Simulation summary

Task: estimate the HSE result for the magnesium-magnesium pair (MgHf–MgHf) in polar orthorhombic hafnia (Pca2_1) (remark: Mg_Hf–Mg_Hf(-4) may not be converged).
Answer: metastable (3-/4-) level relative to the valence band maximum 1.83 eV and metastable (3-/4-) level's depth below the conduction band minimum 4.25 eV